{"compound": "Ce₂TeI₂", "system": "sheet, two monolayers in the same orientation, iodine above tellurium", "method": "PBE+D3(BJ)", "density of states within about 0.2 eV of the Fermi level [states/eV per atom]": 2.595, "spin polarisation near the Fermi level [%]": 80.92, "largest spin moment on one atom [μB]": 1.035, "binding energy of the two layers [J/m²]": 0.267}
{"compound": "SbGaSe₂Te", "system": "sheet, bilayer, one layer rotated by 180°, Se directly above Se", "method": "MS2", "density of states within about 0.2 eV of the Fermi level [states/eV per atom]": 0.138}
{"compound": "SnSeTe", "system": "sheet, two monolayers in the same orientation, tellurium above selenium", "method": "PBE+D3(BJ)", "density of states within about 0.2 eV of the Fermi level [states/eV per atom]": 0.407, "binding energy of the two layers [J/m²]": 0.232}
{"compound": "In₂GaSe₄", "system": "sheet, bilayer, one layer rotated by 180°, Se directly above Se", "method": "PBE+D3(BJ)", "density of states within about 0.2 eV of the Fermi level [states/eV per atom]": 0.439, "binding energy of the two layers [J/m²]": 0.189}
{"compound": "FeBr2", "system": "sheet", "method": "r2SCAN+rVV10", "density of states within about 0.2 eV of the Fermi level [states/eV per atom]": 0.839, "spin polarisation near the Fermi level [%]": -100, "largest spin moment on one atom [μB]": 3.580}
{"compound": "NbS₂", "system": "sheet, parallel bilayer, S-on-S stacking", "method": "rVV10", "density of states within about 0.2 eV of the Fermi level [states/eV per atom]": 0.640, "binding energy of the two layers [J/m²]": 0.329}
{"compound": "TaS₂", "system": "sheet", "method": "r2SCAN+rVV10", "density of states within about 0.2 eV of the Fermi level [states/eV per atom]": 0.508}
{"compound": "NbSSe", "system": "sheet, two layers, turned 180°, Se over a hollow", "method": "DFT (PBE)", "density of states within about 0.2 eV of the Fermi level [states/eV per atom]": 0.874}